Compound & Symmetry & Case & Functional & Calculated E_gap [eV] \\
\hline
Mg2Hg2ZnS5 & R3m & -2.25% biaxial strain in the (11-20) plane & HSE06 & 1.5 \\